DFT results

| crystal | system | theory | remark | log10 k_−1 (k_−1 in s⁻¹, reverse step, ZPE-corrected) at 125 °C | log10 k_−1 (k_−1 in s⁻¹, reverse step, ZPE-corrected) at 400 °C |
|---|---|---|---|---|---|
| regular In-O bond near the amorphous Al2O3/bixbyite In2O3(001) interface | 0.3 Å into the amorphous Al2O3 from interface 1, total charge 0, reaction: In-O + H2 → In-H + H-O | r2SCAN+rVV10 + transition-state theory with a kT/h prefactor | one path at one site in one model; the bonds that change differ from those named; the products have a lower arrangement; not checked against measurements | 5.9 | 9.0 |
| vacant O site near the boundary between non-crystalline Al2O3 and non-crystalline InGaZnO4 | 0.4 Å into the amorphous Al2O3 from interface 2, total charge 0, reaction: the O vacancy + H2 → 2 H on its cations | r2SCAN + transition-state theory with a kT/h prefactor | one path at one site in one model; the H2 is bound to the site; not checked against measurements | 0.7 | 5.9 |
| a Ga dangling bond (backed by two As and one O) near the interface of Al2O3 on cation-terminated In0.5Ga0.5As(001) | 0.5 Å into the In0.5Ga0.5As from interface 2, the lower cation-terminated (001) face of In0.5Ga0.5As against Al2O3, total charge 0, reaction: among the atoms of Ga• + HF, a step that breaks In-As, In-F, Al-O and O-H and forms Ga-F, In-H and Al-F | HSE06 + transition-state theory with a kT/h prefactor | one path at one site in one model; a more direct path may be much lower; the products have a lower arrangement; not checked against measurements | 9.6 | 11.2 |
| N DB with two Si back bonds and one Ga back bond near the Si3N4/Al0.25Ga0.75N interfaces on the polar faces | 1.1 Å into the amorphous Si3N4 from interface 1, the metal face, (0001), of Al0.25Ga0.75N against Si3N4, total charge 0, reaction: N-H + H′2 → N-H′ + HH′ | r2SCAN + transition-state theory with a kT/h prefactor | one path at one site in one model; an end point may not be fully relaxed; more than one step, with one saddle converged; not checked against measurements | -9.3 | 0.0 |
| host Hf-O bond close to the interface of an amorphous HfO2 film on amorphous Al2O3 | 1.3 Å into the amorphous HfO2 from interface 1, total charge 0, reaction: Hf-O + H2 → Hf-H + H-O | HISS + transition-state theory with a kT/h prefactor | one path at one site in one model; the bonds that change differ from those named; not checked against measurements | 2.2 | 6.8 |
| an O vacancy near the interface of amorphous ZrO2 on amorphous SiO2 | 1.2 Å into the amorphous ZrO2 from interface 1, total charge 0, reaction: the O vacancy + H2 → 2 H on its cations | r2SCAN+rVV10 + transition-state theory with a kT/h prefactor | one path at one site in one model; the bonds that change differ from those named; the H2 is bound to the site; may include a change elsewhere in the stack; not checked against measurements | -7.5 | 1.1 |
| C dangling bond (three Si back bonds) near the interface of SiO2 with the polar faces of 4H-SiC | 0.8 Å into the 4H-SiC from interface 2, the C face, (000-1), of 4H-SiC against SiO2, total charge 0, reaction: C-F + H2O → C-OH + HF | RPBE + transition-state theory with a kT/h prefactor | one path at one site in one model; an end point may not be fully relaxed; not checked against measurements | -40.1 | -18.2 |
| near-interface Ga dangling bond backed by three N, Al2O3 on Al0.25Ga0.75N(0001) | 0.9 Å into the Al0.25Ga0.75N from interface 1, the Ga face, (0001), of Al0.25Ga0.75N against Al2O3, total charge 0, reaction: Ga• + HF → Ga-F + H | LC-ωPBE + transition-state theory with a kT/h prefactor | one path at one site in one model; the released atom ends up bonded, not free; not checked against measurements | 4.8 | 8.4 |
| vacant O site near the boundary between non-crystalline HfO2 and non-crystalline In3GaZn2O8 | 0.8 Å into the amorphous HfO2 from interface 1, total charge +2, reaction: H in the O vacancy + H on a nearby anion → the vacancy + H2 | HISS + transition-state theory with a kT/h prefactor | one path at one site in one model; may include a change elsewhere in the stack; not checked against measurements | 1.2 | 6.2 |
| vacant O site near the boundary between non-crystalline HfO2 and non-crystalline InGaZn4O7 | 2.7 Å into the amorphous InGaZn4O7 from interface 1, total charge 0, reaction: the O vacancy + H2 → 2 H on its cations | HISS + transition-state theory with a kT/h prefactor | one path at one site in one model; may include a change elsewhere in the stack; not checked against measurements | -7.1 | 1.3 |
| an O vacancy near the interface of SiO2 on Si0.5Ge0.5(001) strained to Si | 0.9 Å into the Si0.5Ge0.5 from interface 1, total charge 0, reaction: Si-Si + H2 → Si-H + H-Si | r2SCAN + transition-state theory with a kT/h prefactor | one path at one site in one model; not checked against measurements | -12.0 | -1.6 |
| regular O site near the interface between amorphous InGa3Zn2O8 and amorphous HfO2 on top of it | 6.3 Å into the amorphous InGa3Zn2O8 from interface 2, total charge +1, reaction: O-H → H on another O, sought towards the channel's middle | HISS + transition-state theory with a kT/h prefactor | one path at one site in one model; the products have a lower arrangement; not checked against measurements | 0.9 | 6.0 |
| an O vacancy near the interface of amorphous Al2O3 on amorphous In3GaZn2O8 | 0.4 Å into the amorphous Al2O3 from interface 2, total charge +1, reaction: H in the O vacancy → the vacancy + H on a nearby anion | HISS + transition-state theory with a kT/h prefactor | one path at one site in one model; the products have a lower arrangement; not checked against measurements | 8.5 | 10.5 |
| Si_2O≡Si dangling bond near the interface in Si(001)/SiO2/HfO2 | 0.6 Å into the Si from interface 1, the upper (001) face of Si against SiO2, total charge 0, reaction: Si-H + H2O → Si-OH + H2 | HISS + transition-state theory with a kT/h prefactor | one path at one site in one model; the products have a lower arrangement; not checked against measurements | -9.9 | -0.4 |
| ordinary Si-O bond in the near-interface region of a-SiO2 on a-InGaZnO4, model 2 | 2.1 Å into the amorphous SiO2 from interface 1, total charge 0, reaction: Si-O + H2 → Si-H + H-O | r2SCAN+rVV10 + transition-state theory with a kT/h prefactor | one path at one site in one model; may include a change elsewhere in the stack; not checked against measurements | 1.7 | 6.5 |
| nitrogen vacancy near the Si2N2O/Si(001) interface | 0.4 Å into the amorphous Si2N2O from interface 1, total charge +1, reaction: among the atoms of the N vacancy + H2, a step that breaks Si-Si and H-H and forms Si-H, Si-H and Si-H | r2SCAN + transition-state theory with a kT/h prefactor | one path at one site in one model; a more direct path may be much lower; the H2 is bound to the site; not checked against measurements | -10.1 | -0.5 |
| Si(001)/Si4O5N2 interface | Si dangling bond (backed by three Si, a model of the Pb1 centre) near the interface, 1.0 Å into the Si from interface 2, total charge 0, reaction: Si• + H2O → Si-OH + H | HSE06 + transition-state theory with a kT/h prefactor | one path at one site in one model; the bonds that change differ from those named; the released atom ends up bonded, not free; not checked against measurements | 8.1 | 10.3 |
| threefold-coordinated As atom (two Ga neighbors, one Al neighbor, one dangling bond) near the Al2O3/As-terminated GaAs(001) interface | 1.0 Å into the GaAs from interface 2, the lower As-terminated (001) face of GaAs against Al2O3, total charge +1, reaction: As-H + H on an anion → bare As + H2 | r2SCAN + transition-state theory with a kT/h prefactor | one path at one site in one model; the bonds that change differ from those named; an end point may not be fully relaxed; more than one step, with one saddle converged; a lower spin state wasn't relaxed; not checked against measurements | -10.5 | -0.7 |
| a Si dangling bond (backed by three Si) near the interface of SiO2 on Si(001) | 0.7 Å into the Si from interface 2, total charge +1, reaction: Si-H + H on an anion → bare Si + H2 | r2SCAN + transition-state theory with a kT/h prefactor | one path at one site in one model; the same calculation in HSE06 missed its lab check | 7.7 | 10.1 |
| regular Si-Si bond near the SiO2/Si0.75Ge0.25(001) interface with Si0.75Ge0.25 strained to Si | 1.6 Å into the Si0.75Ge0.25 from interface 1, total charge +1, reaction: Si-H-Si → Si-Si + H on a nearby anion | r2SCAN + transition-state theory with a kT/h prefactor | one path at one site in one model; the products have a lower arrangement; not checked against measurements | 6.2 | 9.1 |
| regular germanium-germanium bond near the interface of GeO2 on Ge(001) | 1.1 Å into the Ge from interface 1, total charge 0, reaction: Ge-Ge + H2 → Ge-H + H-Ge | r2SCAN+rVV10 + transition-state theory with a kT/h prefactor | one path at one site in one model; not checked against measurements | -4.3 | 3.0 |
| regular O site near the interface between amorphous InGa3Zn2O8 and amorphous Al2O3 on top of it | 5.2 Å into the amorphous Al2O3 from interface 1, total charge +1, reaction: O-H → H on another O, sought towards the channel's middle | HSE06 + transition-state theory with a kT/h prefactor | one path at one site in one model; not checked against measurements | 1.0 | 6.1 |
| regular O site near the interface between amorphous InGaZn4O7 and amorphous Al2O3 on top of it | 3.0 Å into the amorphous Al2O3 from interface 2, total charge +1, reaction: O-H → H on another O, sought towards the channel's middle | r2SCAN + transition-state theory with a kT/h prefactor | one path at one site in one model; not checked against measurements | 2.8 | 7.2 |
| V_O near the orthorhombic Hf0.5Zr0.5O2(100)/amorphous SiO2 interface | 5.0 Å into the amorphous SiO2 from interface 1, total charge 0, reaction: Si-Si + a free H atom → Si• + H-Si, or a bridge of H | r2SCAN+rVV10 + transition-state theory with a kT/h prefactor | one path at one site in one model; may include a change elsewhere in the stack; not checked against measurements | -3.8 | 3.3 |